{"compound": "spinel MnTi2O4", "system": "u: 7.0, double counting: following, kelvin: 600", "method": "r2SCAN+DMFT at 600 K with U = 7 eV, paramagnetic", "gap in the paramagnetic DMFT spectral function [eV]": 0.0, "max. long-lived local moment mz (DMFT, PM phase) [Bohr magnetons]": 4.79, "highest DMFT-calculated instantaneous local moment along the quantization axis [Bohr magnetons]": 4.81}